Calculated properties

[HSEsol+SOC] Ca2AuZn3 (Cm): density of states N(E) averaged over approximately EF ± 0.2 eV = 0.446 states/eV per atom
[r2SCAN+rVV10] CdI2-type HfS2, +0.75% biaxial strain parallel to (0001): E(ε) − E(0) = 1.294 meV/atom, average in-plane stress (tensile positive) = 1.321 GPa